{"compound": "Na2TlInF6", "space_group": "R3, No. 146", "system": "+4.5% shear strain between [0001] and [11-20]", "method": "DFT-PBEsol", "energy relative to the unstrained cell [meV/atom]": 1.271, "shear stress [GPa]": 0.548}